crystal  space group  method  est. first 4f-to-5d transition energy of Ce(III) in absorption [eV]
Sr2Si5N8  No. 31  r2SCAN+U ΔSCF, scaled to measurement  2.75